Q: What does PBEsol give for niobium pyrophosphate (space group Pa$\bar{3}$)?
A: The formation energy per atom is -2.37 eV/atom.

Q: What does PBE give for an antimony substitutional on silicon (SbSi) in cubic rhodium silicide (space group P2$_{1}$3) (1/16 substitution)?
A: The lattice parameter a is 4.754 Å, the average bond length at the dopant site (7 nearest neighbors) is 2.634 Å and the ΔV/V (per-atom volumes) is 2.360 %.

Q: What does WC give for Pt3Hg (space group Pm-3m)?
A: The DOS within ~0.2 eV of E$_{F}$ is 1.014 states/eV per atom and the Fermi velocity averaged over the Fermi surface is 3.791 10⁵ m/s.

Q: What does PBEsol give for Ge1 O8 Si2 Sn1 (space group Immm)?
A: The hole effective mass (harmonic mean over directions) is 1.310 m0, the VRH shear modulus G is 140.4 GPa, the Young's modulus E in the Hill approximation is 354.4 GPa, the largest normal-mode wavenumber at the simulation cell's Brillouin-zone center is 878.0 1/cm and the mixing energy relative to GeSiO$_{4}$ and SnSiO$_{4}$ in the Cmmm structure is 22.41 meV per atom.

Task: estimate the PBEsol result for the neutral hydrogen interstitial (H$_{\mathrm{i}}$) in Ge1 Hf1 O8 Si1 Sn1 (space group I$\bar{4}$m2) (24-atom simulation cell).
Answer: theoretical largest eigenvalue gap in the neighborhood of the Fermi level 2.126 eV and theoretical energy gap between occupied and unoccupied states 0.000 eV

Q: What does PBE give for the orthorhombic dinickel germanide (0 1 0) surface (film 7.7 angstroms in thickness)?
A: The DOS within ~0.2 eV of E$_{F}$ is 0.660 states/eV per atom.

Task: estimate the PBEsol result for the Al2 As2 Ga3 P3 (1 0 0) surface (space group Imm2) (film 7.8 angstroms in thickness).
Answer: theoretical band gap E$_{g}$ 1.05 eV

Task: estimate the PBEsol result for neutral antisite tantalum on the zirconium sublattice (TaZr) in N2 Ta1 Zr1 (space group P$\bar{6}$m2) (36-atom supercell, referenced to the pure elements).
Answer: E$_{form}$ 1.38 eV